[HSE12s] PdSnZr(100) slab (Pnma), 13.0 Å thick film: density of states within about 0.2 eV of the Fermi level = 0.384 states/eV per atom
[r²SCAN+rVV10] PdSn(10-10) slab (P6_3/mmc), 14.1 Å thick film: density of states within about 0.2 eV of the Fermi level = 0.512 states/eV per atom
[WC] Co2Hf3Si4 (C2/m), (110) surface, 14.2 Å film: density of states within about 0.2 eV of the Fermi level = 0.641 states/eV per atom
[DFT-PBEsol] AlTa5W4(110) slab (P4/mmm), 9.2 Å thick film (remark: doubtful): density of states within about 0.2 eV of the Fermi level = 0.733 states/eV per atom
[DFT-r2SCAN] ScRuPtSn (I-4m2), (100) surface, 10.7 Å film: density of states within about 0.2 eV of the Fermi level = 0.479 states/eV per atom
[r²SCAN+D3(BJ)-ATM] Mg2ScSn3(010) slab (Cmmm), 7.1 Å thick film: density of states within about 0.2 eV of the Fermi level = 0.368 states/eV per atom
[DFT-PBEsol] Sr2PdAl (R3m), (11-20) surface, 13.1 Å film: density of states within about 0.2 eV of the Fermi level = 0.896 states/eV per atom
[DFT-r2SCAN] CaSc4Zn5 (P4/mmm): density of states within about 0.2 eV of the Fermi level = 0.697 states/eV per atom
[GAM] GaMgPd(010) slab (Pnma), 4.2 Å thick film (remark: doubtful): density of states within about 0.2 eV of the Fermi level = 0.408 states/eV per atom
[r²SCAN+rVV10] CaIrNiP2(100) slab (I-4m2), 7.9 Å thick film: density of states within about 0.2 eV of the Fermi level = 0.403 states/eV per atom
[TM] Ni2AgCuIn2 (P3m1): density of states within about 0.2 eV of the Fermi level = 0.490 states/eV per atom
[r²SCAN-L] As2FeNb6 (P-62m): density of states within about 0.2 eV of the Fermi level = 0.741 states/eV per atom
[r²SCAN+rVV10] CoAl (cobalt aluminide) (P3m1): density of states within about 0.2 eV of the Fermi level = 0.534 states/eV per atom, spin polarisation near the Fermi level = -40.43 %, largest spin moment on one atom = 1.777 μB
[r²SCAN+SOC] In3Mg2Pd2 (C2/m): density of states within about 0.2 eV of the Fermi level = 0.266 states/eV per atom
[AM05] La2PdPt3Sn2(11-20) slab (P3m1), 11.5 Å thick film: density of states within about 0.2 eV of the Fermi level = 0.695 states/eV per atom
[DFT-PBEsol] CeInPt (P-62m): density of states within about 0.2 eV of the Fermi level = 2.311 states/eV per atom